Simulation summary

Compound & Method & Remark & E$_{c}$ − E$_{F}$ at the interface [eV] & E$_{F}$ − E$_{v}$ at the interface [eV] \\
\hline
PtBi–Si(110) interface & r2SCAN with HSE06 band edges & this method failed its lab check & 0.63 & 0.49 \\